Relaxed structures from a DFT study of C substituting for Si at the coincidence interface of C54 TiSi2(001) with N-terminated TiN(111)

They can include metastable forms and reference structures, such as a clean host or a free molecule. Learned potentials proposed many of the starting structures, and made any amorphous part.

A periodic cell (CN76Si79Ti97), relaxed in r2SCAN with the first 59 atoms held:
253
Lattice="11.873 4.1324 0 2.3153 12.3972 0 0.3063 0.0938 21.0042" pbc="T T T"
Ti 1.578 0.713 17.341
Ti 7.681 5.336 17.333
Ti 9.275 7.725 17.336
Ti 6.421 7.929 17.324
Ti 3.5 8.15 17.324
Ti 5.175 10.5 17.3
Ti 6.746 12.921 17.267
Ti 6.043 2.951 17.36
Ti 3.167 3.127 17.389
Ti 10.599 5.1 17.385
Ti 4.798 5.538 17.368
Ti 1.856 5.755 17.435
Ti 12.162 7.48 17.368
Ti 10.864 10.109 17.398
Ti 7.993 10.312 17.367
Ti 2.295 10.737 17.427
Ti 12.488 12.507 17.434
Ti 9.603 12.75 17.401
Ti 11.27 15.127 17.386
N 4.554 2.164 18.408
N 10.671 6.753 18.432
N 7.794 7.007 18.414
N 2.052 7.411 18.446
N 1.678 2.338 18.463
N 6.182 4.607 18.523
N 6.521 9.55 18.486
N 5.36 12.186 18.52
N 9.073 4.479 18.644
N 9.327 9.389 18.632
N 3.772 9.729 18.599
N 10.901 11.841 18.568
N 8.017 12.063 18.587
N 9.78 14.42 18.577
N 14.333 16.489 18.624
N 12.162 9.112 18.674
N 12.675 14.261 18.685
N 3.288 4.793 19.037
N 4.884 7.175 19.005
Ti 4.228 11.303 19.947
Si 6.691 12.444 19.869
Si 4.202 8.616 19.964
Ti 9.151 11.1 19.983
Si 9.044 5.598 20.117
Ti 6.818 7.095 20.14
Ti 11.35 15.359 20.13
Si 1.913 1.937 20.195
Ti 4.386 2.995 20.168
Si 6.701 4.378 20.225
Si 4.327 5.831 20.167
Ti 11.506 7.205 20.189
Si 9.211 8.439 20.199
Si 6.61 9.917 20.213
Si 9.079 14.273 20.209
Si 11.72 4.642 20.271
Ti 1.909 7.104 20.342
Si 11.635 9.757 20.302
Si 11.436 12.152 20.262
Si 13.279 13.705 20.264
Si 2.072 4.324 20.4
Ti 2.803 9.07 1.201
Si 7.569 11.804 1.198
Ti 5.252 13.255 1.182
Ti 5.242 5.005 1.301
Ti 9.992 4.958 1.285
Si 5.206 7.725 1.305
Ti 7.598 9.072 1.256
Si 9.987 10.439 1.349
Si 5.217 10.578 1.274
Si 2.77 11.783 1.269
Ti 9.951 13.205 1.266
Si 12.356 14.684 1.331
Si 0.567 2.286 1.413
Si 5.282 2.264 1.377
Si 2.901 3.601 1.398
Si 7.566 3.564 1.364
Si 2.938 6.337 1.359
Si 7.7 6.377 1.373
Si 9.956 7.662 1.389
Ti 12.412 9.091 1.472
Si 12.287 11.758 1.51
Ti 0.514 0.814 3.43
Si 2.906 2.214 3.437
Si 2.829 7.708 3.44
Ti 5.248 9.132 3.411
Si 2.899 10.495 3.405
Si 7.66 10.506 3.38
Si 5.196 11.883 3.386
Ti 7.613 13.197 3.396
Si 5.223 3.568 3.471
Si 9.935 3.575 3.481
Ti 2.882 4.984 3.514
Ti 7.625 4.969 3.509
Si 5.294 6.413 3.466
Si 10.051 6.357 3.481
Si 7.611 7.699 3.482
Ti 10.035 9.074 3.496
Si 9.976 11.805 3.494
Ti 12.332 13.259 3.484
Si 9.986 14.633 3.479
Si 12.359 7.669 3.586
Si 12.433 10.503 3.59
Si 4.153 1.606 5.424
Si 1.832 8.619 5.525
Si 4.037 9.812 5.529
Si 8.806 9.834 5.529
Ti 6.45 11.27 5.52
Si 3.976 12.494 5.497
Si 8.86 4.288 5.636
Si 4.152 4.37 5.613
Si 11.175 5.514 5.562
Si 6.377 5.648 5.628
Si 6.491 8.494 5.565
Si 8.783 12.595 5.633
Si 11.122 13.901 5.639
Ti 13.527 15.294 5.604
Ti 1.772 2.829 5.721
Ti 6.427 2.945 5.694
Si 1.639 5.48 5.69
Ti 8.871 7.025 5.677
Ti 4.067 7.13 5.651
Si 11.239 8.506 5.661
Ti 11.209 11.117 5.742
Si 5.254 13.254 7.343
Si 1.758 7.252 7.441
Si 11.199 6.875 7.511
Si 8.377 8.602 7.587
Si 11.286 4.193 7.738
Ti 6.381 7.078 7.722
Si 6.391 10.033 7.666
Ti 8.814 11.067 7.724
Ti 3.99 11.182 7.667
Si 4.653 3.262 7.778
Si 8.841 5.577 7.84
Si 3.799 5.791 7.759
Si 11.003 12.662 7.758
Si 8.696 13.791 7.814
Ti 11.105 15.288 7.822
C 2.864 2.616 7.875
Si 1.62 4.045 7.929
Si 6.718 4.508 7.919
Si 4.409 8.649 7.861
Si 13.416 14.058 7.855
Si 11.44 10.351 8.372
Si 9.649 9.24 9.515
Si 8.162 7.042 9.554
Si 3.208 9.678 9.568
Ti 1.858 5.813 9.833
Si 5.818 8.149 9.883
Si 7.511 10.735 9.878
Si 3.862 12.159 9.942
Ti 12.556 12.546 9.894
Ti 6.091 2.921 10.003
Ti 3.14 3.095 9.957
Ti 10.5 5.105 9.961
Ti 4.955 5.488 9.951
Ti 12.054 7.608 10.002
Ti 9.63 12.638 9.968
Si 11.317 15.141 10.274
N 6.569 9.511 10.828
N 12.01 4.174 11.044
N 3.318 4.838 11.03
N 4.548 2.22 11.101
N 1.651 2.466 11.081
N 10.689 6.723 11.148
N 4.992 7.216 11.12
N 1.992 7.426 11.098
N 8.083 11.89 11.113
N 9.821 14.383 11.143
N 9.114 4.281 11.202
N 6.209 4.564 11.165
N 7.848 6.967 11.244
N 12.311 9.158 11.154
N 9.396 9.372 11.242
N 11.003 11.821 11.176
N 5.131 12.189 11.156
N 12.529 14.192 11.204
N 3.602 9.782 11.263
Ti 3.057 1.486 12.281
Ti 3.349 6.505 12.251
Ti 2.086 9.044 12.348
Ti 12.326 10.816 12.307
Ti 6.551 11.311 12.333
Ti 8.189 13.64 12.313
Ti 7.523 3.674 12.405
Ti 4.657 3.903 12.395
Ti 1.849 4.126 12.373
Ti 12.129 5.843 12.359
Ti 9.248 6.013 12.352
Ti 6.331 6.202 12.381
Ti 10.812 8.408 12.355
Ti 7.926 8.631 12.382
Ti 4.977 8.858 12.4
Ti 9.541 11.029 12.373
Ti 3.709 11.459 12.444
Ti 11.076 13.421 12.47
Ti 12.828 15.798 12.457
N 1.567 0.756 13.632
N 6.045 2.92 13.612
N 3.166 3.144 13.62
N 10.595 5.093 13.626
N 7.702 5.305 13.638
N 4.777 5.547 13.603
N 1.905 5.776 13.61
N 12.193 7.509 13.616
N 9.297 7.698 13.616
N 6.402 7.915 13.596
N 3.504 8.126 13.6
N 10.895 10.092 13.644
N 7.998 10.312 13.582
N 5.131 10.517 13.605
N 12.492 12.479 13.644
N 9.597 12.708 13.634
N 6.725 12.929 13.587
N 2.252 10.708 13.668
N 11.268 15.104 13.672
Ti 4.548 2.216 14.831
Ti 7.767 6.972 14.848
Ti 4.914 7.18 14.842
Ti 8.136 11.959 14.829
Ti 5.237 12.182 14.827
Ti 1.673 2.432 14.877
Ti 11.926 4.148 14.914
Ti 9.071 4.367 14.884
Ti 6.173 4.584 14.917
Ti 3.302 4.823 14.888
Ti 10.672 6.755 14.871
Ti 2.026 7.395 14.912
Ti 12.285 9.161 14.888
Ti 9.395 9.384 14.868
Ti 6.511 9.58 14.854
Ti 3.632 9.815 14.866
Ti 11.013 11.767 14.932
Ti 12.65 14.153 14.916
Ti 9.756 14.382 14.888
N 3.057 1.485 16.075
N 7.571 3.645 16.125
N 4.662 3.874 16.123
N 1.797 4.097 16.133
N 12.068 5.817 16.116
N 9.185 6.042 16.12
N 6.269 6.247 16.114
N 3.399 6.465 16.146
N 10.786 8.453 16.112
N 7.889 8.648 16.081
N 5.019 8.839 16.075
N 9.495 11.055 16.147
N 6.639 11.247 16.051
N 3.767 11.457 16.128
N 8.252 13.667 16.078
N 2.132 9.07 16.152
N 12.393 10.826 16.166
N 11.125 13.448 16.156
N 12.77 15.817 16.156

A periodic cell (CN76Si79Ti97), relaxed in r2SCAN with the first 59 atoms held:
253
Lattice="11.873 4.1324 0 2.3153 12.3972 0 0.3063 0.0938 21.0042" pbc="T T T"
Ti 1.578 0.713 17.341
Ti 7.681 5.336 17.333
Ti 9.275 7.725 17.336
Ti 6.421 7.929 17.324
Ti 3.5 8.15 17.324
Ti 5.175 10.5 17.3
Ti 6.746 12.921 17.267
Ti 6.043 2.951 17.36
Ti 3.167 3.127 17.389
Ti 10.599 5.1 17.385
Ti 4.798 5.538 17.368
Ti 1.856 5.755 17.435
Ti 12.162 7.48 17.368
Ti 10.864 10.109 17.398
Ti 7.993 10.312 17.367
Ti 2.295 10.737 17.427
Ti 12.488 12.507 17.434
Ti 9.603 12.75 17.401
Ti 11.27 15.127 17.386
N 4.554 2.164 18.408
N 10.671 6.753 18.432
N 7.794 7.007 18.414
N 2.052 7.411 18.446
N 1.678 2.338 18.463
N 6.182 4.607 18.523
N 6.521 9.55 18.486
N 5.36 12.186 18.52
N 9.073 4.479 18.644
N 9.327 9.389 18.632
N 3.772 9.729 18.599
N 10.901 11.841 18.568
N 8.017 12.063 18.587
N 9.78 14.42 18.577
N 14.333 16.489 18.624
N 12.162 9.112 18.674
N 12.675 14.261 18.685
N 3.288 4.793 19.037
N 4.884 7.175 19.005
Ti 4.228 11.303 19.947
Si 6.691 12.444 19.869
Si 4.202 8.616 19.964
Ti 9.151 11.1 19.983
Si 9.044 5.598 20.117
Ti 6.818 7.095 20.14
Ti 11.35 15.359 20.13
Si 1.913 1.937 20.195
Ti 4.386 2.995 20.168
Si 6.701 4.378 20.225
Si 4.327 5.831 20.167
Ti 11.506 7.205 20.189
Si 9.211 8.439 20.199
Si 6.61 9.917 20.213
Si 9.079 14.273 20.209
Si 11.72 4.642 20.271
Ti 1.909 7.104 20.342
Si 11.635 9.757 20.302
Si 11.436 12.152 20.262
Si 13.279 13.705 20.264
Si 2.072 4.324 20.4
Ti 2.79 9.07 1.201
Ti 7.585 9.075 1.238
Si 7.556 11.827 1.207
Ti 5.244 13.257 1.167
Ti 5.231 5 1.3
Ti 9.978 4.954 1.282
Si 5.188 7.717 1.299
Si 9.976 10.447 1.348
Si 5.207 10.581 1.265
Si 2.758 11.78 1.27
Ti 9.938 13.21 1.27
Si 0.55 2.279 1.403
Si 5.276 2.271 1.4
Si 2.891 3.603 1.394
Si 7.552 3.558 1.375
Si 2.928 6.341 1.376
Si 7.681 6.372 1.363
Si 9.943 7.668 1.386
Ti 12.397 9.108 1.445
Si 12.339 14.675 1.351
Si 12.278 11.786 1.512
Si 7.613 10.507 3.346
Ti 0.468 0.821 3.426
Si 2.906 2.198 3.413
Si 7.562 7.716 3.433
Ti 5.191 9.127 3.393
Si 2.862 10.498 3.415
Si 5.123 11.879 3.361
Ti 7.552 13.218 3.445
Si 5.18 3.585 3.51
Si 9.922 3.592 3.494
Ti 2.836 4.976 3.519
Ti 7.597 4.977 3.518
Si 10.005 6.346 3.472
Si 5.251 6.4 3.472
Si 2.773 7.716 3.463
Si 12.286 7.696 3.499
Ti 9.99 9.084 3.504
Si 9.94 11.82 3.476
Ti 12.308 13.258 3.527
Si 9.959 14.637 3.502
Si 12.367 10.511 3.574
Ti 1.681 2.937 5.527
Si 6.436 8.49 5.529
Si 4.001 9.828 5.54
Si 8.725 9.861 5.503
Ti 6.4 11.256 5.458
Si 4.03 12.642 5.532
Si 3.989 1.553 5.601
Si 8.823 4.289 5.645
Si 1.55 5.538 5.608
Si 6.321 5.634 5.633
Si 11.181 5.781 5.616
Ti 8.744 7.03 5.582
Ti 4.043 7.122 5.639
Si 1.794 8.572 5.626
Si 8.79 12.612 5.595
Ti 13.527 15.313 5.608
Ti 6.38 2.945 5.716
Si 4.019 4.34 5.713
Ti 11.126 11.117 5.722
Si 11.074 13.892 5.686
Si 11.127 8.29 5.75
Si 8.415 8.581 7.524
Si 11.135 4.388 7.602
Si 6.328 9.935 7.561
Ti 3.948 11.288 7.645
Si 13.121 11.295 7.579
Si 1.954 1.631 7.679
Ti 6.361 7.097 7.7
Ti 8.674 11.128 7.706
Si 6.281 12.459 7.738
Si 1.982 4.045 7.812
Si 8.919 5.652 7.801
Si 3.716 5.978 7.822
Si 10.983 12.561 7.805
Si 8.734 13.815 7.833
Ti 11.131 15.29 7.828
Si 4.697 3.224 7.859
Si 6.75 4.526 7.912
Si 4.338 8.663 7.858
Si 11.312 9.444 7.913
Si 13.426 14.126 7.89
C 0.629 0.891 8.768
Si 8.19 7.086 9.523
Si 9.557 9.326 9.471
Si 3.249 9.756 9.579
Ti 1.909 5.765 9.847
Si 7.408 10.851 9.836
Ti 12.243 7.412 9.929
Si 5.811 8.19 9.861
Ti 12.549 12.6 9.946
Ti 6.14 2.934 10.014
Ti 3.25 3.082 9.971
Ti 10.564 5.063 10.002
Ti 4.998 5.536 9.965
Ti 9.654 12.654 9.988
Si 3.737 12.182 10.057
Si 11.324 15.146 10.28
N 6.561 9.554 10.791
N 3.358 4.83 11.005
N 4.603 2.21 11.123
N 1.713 2.435 11.122
N 10.74 6.708 11.083
N 5.017 7.233 11.115
N 1.999 7.411 11.081
N 12.347 9.1 11.066
N 11.03 11.802 11.134
N 8.091 11.908 11.104
N 9.126 4.273 11.226
N 6.236 4.572 11.173
N 7.876 6.973 11.219
N 9.446 9.359 11.201
N 5.096 12.198 11.167
N 12.548 14.193 11.216
N 9.843 14.382 11.165
N 14.268 16.488 11.215
N 3.608 9.778 11.286
Ti 3.08 1.476 12.29
Ti 9.265 6.017 12.337
Ti 3.373 6.495 12.255
Ti 10.86 8.382 12.278
Ti 12.347 10.786 12.281
Ti 6.572 11.302 12.336
Ti 8.206 13.642 12.325
Ti 7.546 3.675 12.421
Ti 4.676 3.91 12.396
Ti 1.88 4.119 12.357
Ti 12.141 5.828 12.392
Ti 6.363 6.216 12.378
Ti 7.951 8.639 12.355
Ti 4.993 8.847 12.4
Ti 2.104 9.014 12.36
Ti 9.56 11.022 12.364
Ti 3.735 11.428 12.514
Ti 11.095 13.402 12.48
Ti 12.817 15.77 12.497
N 6.057 2.919 13.619
N 3.184 3.143 13.622
N 10.604 5.091 13.634
N 7.72 5.309 13.636
N 4.796 5.549 13.605
N 1.918 5.765 13.6
N 12.207 7.505 13.603
N 9.317 7.705 13.589
N 6.426 7.918 13.589
N 3.518 8.118 13.605
N 10.908 10.076 13.616
N 8.014 10.308 13.569
N 5.152 10.506 13.62
N 12.503 12.455 13.641
N 9.61 12.694 13.637
N 6.743 12.924 13.597
N 1.583 0.753 13.654
N 2.256 10.695 13.69
N 11.265 15.087 13.692
Ti 4.561 2.215 14.839
Ti 7.78 6.973 14.838
Ti 4.926 7.18 14.836
Ti 9.408 9.379 14.847
Ti 6.52 9.578 14.843
Ti 8.149 11.948 14.825
Ti 5.25 12.181 14.841
Ti 1.683 2.435 14.876
Ti 11.932 4.148 14.933
Ti 9.08 4.371 14.887
Ti 6.182 4.584 14.917
Ti 3.309 4.822 14.891
Ti 10.675 6.763 14.871
Ti 2.032 7.384 14.908
Ti 12.288 9.155 14.87
Ti 3.641 9.804 14.885
Ti 11.022 11.758 14.93
Ti 12.653 14.138 14.93
Ti 9.768 14.373 14.891
N 3.061 1.487 16.079
N 7.574 3.642 16.125
N 4.667 3.875 16.122
N 1.8 4.099 16.131
N 12.071 5.821 16.116
N 9.19 6.043 16.118
N 6.277 6.248 16.112
N 3.406 6.464 16.146
N 10.789 8.455 16.108
N 7.896 8.647 16.077
N 5.03 8.834 16.08
N 9.5 11.05 16.143
N 6.647 11.244 16.053
N 3.772 11.455 16.134
N 8.255 13.662 16.081
N 2.136 9.063 16.156
N 12.398 10.82 16.163
N 11.127 13.439 16.16
N 12.771 15.812 16.161

A periodic cell (CN76Si79Ti97), relaxed in r2SCAN with the first 59 atoms held:
253
Lattice="11.873 4.1324 0 2.3153 12.3972 0 0.3063 0.0938 21.0042" pbc="T T T"
Ti 1.578 0.713 17.341
Ti 7.681 5.336 17.333
Ti 9.275 7.725 17.336
Ti 6.421 7.929 17.324
Ti 3.5 8.15 17.324
Ti 5.175 10.5 17.3
Ti 6.746 12.921 17.267
Ti 6.043 2.951 17.36
Ti 3.167 3.127 17.389
Ti 10.599 5.1 17.385
Ti 4.798 5.538 17.368
Ti 1.856 5.755 17.435
Ti 12.162 7.48 17.368
Ti 10.864 10.109 17.398
Ti 7.993 10.312 17.367
Ti 2.295 10.737 17.427
Ti 12.488 12.507 17.434
Ti 9.603 12.75 17.401
Ti 11.27 15.127 17.386
N 4.554 2.164 18.408
N 10.671 6.753 18.432
N 7.794 7.007 18.414
N 2.052 7.411 18.446
N 1.678 2.338 18.463
N 6.182 4.607 18.523
N 6.521 9.55 18.486
N 5.36 12.186 18.52
N 9.073 4.479 18.644
N 9.327 9.389 18.632
N 3.772 9.729 18.599
N 10.901 11.841 18.568
N 8.017 12.063 18.587
N 9.78 14.42 18.577
N 14.333 16.489 18.624
N 12.162 9.112 18.674
N 12.675 14.261 18.685
N 3.288 4.793 19.037
N 4.884 7.175 19.005
Ti 4.228 11.303 19.947
Si 6.691 12.444 19.869
Si 4.202 8.616 19.964
Ti 9.151 11.1 19.983
Si 9.044 5.598 20.117
Ti 6.818 7.095 20.14
Ti 11.35 15.359 20.13
Si 1.913 1.937 20.195
Ti 4.386 2.995 20.168
Si 6.701 4.378 20.225
Si 4.327 5.831 20.167
Ti 11.506 7.205 20.189
Si 9.211 8.439 20.199
Si 6.61 9.917 20.213
Si 9.079 14.273 20.209
Si 11.72 4.642 20.271
Ti 1.909 7.104 20.342
Si 11.635 9.757 20.302
Si 11.436 12.152 20.262
Si 13.279 13.705 20.264
Si 2.072 4.324 20.4
Ti 2.792 9.049 1.202
Ti 7.588 9.05 1.23
Si 7.562 11.805 1.194
Ti 5.242 13.236 1.176
Ti 9.979 4.93 1.288
Ti 5.231 4.975 1.299
Si 5.19 7.693 1.292
Si 5.2 10.565 1.258
Si 2.748 11.76 1.278
Ti 9.936 13.185 1.27
Si 5.273 2.241 1.386
Si 0.554 2.25 1.414
Si 7.557 3.527 1.373
Si 2.886 3.579 1.399
Si 2.925 6.319 1.374
Si 7.686 6.332 1.352
Si 9.946 7.639 1.39
Si 9.986 10.423 1.355
Si 12.348 14.65 1.358
Ti 12.397 9.079 1.466
Si 12.277 11.754 1.529
Si 7.647 10.466 3.337
Ti 0.51 0.787 3.45
Si 2.913 2.176 3.431
Si 5.286 6.363 3.448
Si 7.66 7.682 3.425
Ti 5.218 9.107 3.366
Si 2.883 10.462 3.426
Si 5.162 11.842 3.368
Ti 7.58 13.18 3.415
Si 5.205 3.533 3.496
Si 9.921 3.552 3.504
Ti 2.873 4.942 3.523
Ti 7.613 4.938 3.509
Si 10.023 6.326 3.489
Si 12.349 7.643 3.537
Si 2.806 7.689 3.455
Ti 10.021 9.043 3.516
Si 9.968 11.793 3.487
Si 9.968 14.6 3.503
Si 12.433 10.479 3.612
Ti 12.339 13.222 3.553
Si 6.407 8.275 5.372
Si 4.026 1.491 5.546
Si 4.017 9.751 5.537
Si 8.792 9.868 5.473
Ti 6.434 11.102 5.464
Si 4.094 12.538 5.542
Ti 1.664 2.816 5.643
Si 4.114 4.286 5.648
Si 11.114 5.436 5.552
Ti 4.1 7.067 5.612
Si 8.767 12.555 5.596
Ti 13.52 15.224 5.626
Ti 6.394 2.916 5.729
Si 8.829 4.285 5.655
Si 1.732 5.551 5.72
Si 6.353 5.617 5.651
Ti 8.834 7.026 5.655
Si 11.262 8.434 5.669
Si 1.825 8.464 5.677
Si 11.077 13.861 5.701
Ti 11.155 11.061 5.77
C 7.466 9.188 6.656
Si 11.133 6.824 7.5
Ti 4.013 11.196 7.621
Si 6.457 12.497 7.558
Si 11.236 4.156 7.726
Ti 6.549 7.176 7.676
Ti 8.699 11.03 7.706
Si 12.984 11.339 7.696
Si 3.598 6.01 7.804
Si 4.36 8.519 7.846
Si 10.892 12.562 7.825
Si 8.621 13.795 7.832
Ti 11.088 15.291 7.826
Si 4.569 3.55 7.941
Si 1.929 3.918 7.881
Si 6.718 4.575 7.918
Si 8.824 5.689 7.866
Si 6.274 10.044 7.856
Si 13.403 14.027 7.91
Si 2.207 1.406 7.987
Si 11.178 9.573 7.979
Si 9.448 9.166 9.517
Si 3.319 9.758 9.526
Si 8.234 7.163 9.576
Ti 10.488 5.119 9.949
Ti 4.947 5.525 9.929
Ti 1.859 5.806 9.86
Ti 12.124 7.573 9.945
Si 5.862 8.164 9.857
Si 7.533 10.702 9.899
Si 3.907 12.298 9.918
Ti 6.086 2.943 9.999
Ti 3.162 3.054 10
Ti 12.483 12.601 9.973
Ti 9.588 12.669 9.99
Si 11.298 15.168 10.268
N 6.564 9.533 10.886
N 12.026 4.209 11.005
N 3.32 4.85 11.006
N 4.574 2.216 11.117
N 10.706 6.751 11.119
N 5.01 7.239 11.097
N 1.97 7.438 11.085
N 12.312 9.16 11.124
N 10.994 11.828 11.145
N 8.078 11.889 11.115
N 1.65 2.489 11.16
N 9.112 4.302 11.203
N 6.2 4.584 11.156
N 3.595 9.785 11.236
N 5.144 12.202 11.163
N 12.532 14.22 11.2
N 9.816 14.407 11.153
N 7.848 6.978 11.257
N 9.43 9.394 11.251
Ti 3.064 1.502 12.31
Ti 9.254 6.033 12.338
Ti 3.36 6.518 12.254
Ti 10.836 8.416 12.326
Ti 2.097 9.047 12.346
Ti 12.329 10.822 12.306
Ti 6.552 11.324 12.333
Ti 8.191 13.656 12.322
Ti 7.524 3.693 12.408
Ti 4.65 3.925 12.393
Ti 1.862 4.143 12.372
Ti 12.13 5.852 12.359
Ti 6.34 6.22 12.37
Ti 7.936 8.647 12.401
Ti 4.985 8.866 12.382
Ti 9.555 11.044 12.381
Ti 3.711 11.471 12.414
Ti 11.079 13.437 12.479
Ti 12.824 15.804 12.451
N 1.566 0.762 13.631
N 6.048 2.933 13.614
N 3.171 3.156 13.628
N 10.596 5.104 13.619
N 7.707 5.319 13.634
N 4.78 5.56 13.604
N 1.906 5.788 13.613
N 12.195 7.52 13.616
N 9.306 7.709 13.614
N 6.406 7.926 13.593
N 3.507 8.137 13.594
N 10.898 10.098 13.643
N 8.003 10.322 13.587
N 5.128 10.526 13.597
N 12.494 12.485 13.641
N 9.601 12.717 13.641
N 6.731 12.939 13.597
N 2.257 10.72 13.657
N 11.27 15.116 13.668
Ti 4.554 2.225 14.84
Ti 7.767 6.977 14.848
Ti 4.913 7.192 14.832
Ti 8.141 11.963 14.833
Ti 5.237 12.188 14.824
Ti 1.674 2.44 14.878
Ti 11.927 4.155 14.914
Ti 9.075 4.376 14.879
Ti 6.171 4.593 14.916
Ti 3.302 4.83 14.891
Ti 10.67 6.765 14.872
Ti 2.028 7.405 14.909
Ti 12.285 9.17 14.886
Ti 9.401 9.389 14.87
Ti 6.511 9.586 14.854
Ti 3.632 9.821 14.857
Ti 11.017 11.775 14.935
Ti 12.652 14.161 14.91
Ti 9.764 14.387 14.886
N 3.058 1.488 16.076
N 7.57 3.651 16.122
N 4.662 3.88 16.125
N 1.798 4.102 16.134
N 12.069 5.821 16.114
N 9.185 6.045 16.119
N 6.268 6.252 16.113
N 3.4 6.47 16.145
N 10.788 8.456 16.113
N 7.89 8.652 16.081
N 5.018 8.844 16.073
N 9.498 11.059 16.147
N 6.639 11.252 16.05
N 3.768 11.46 16.124
N 8.255 13.671 16.08
N 2.134 9.076 16.151
N 12.396 10.83 16.166
N 11.129 13.453 16.157
N 12.771 15.821 16.154
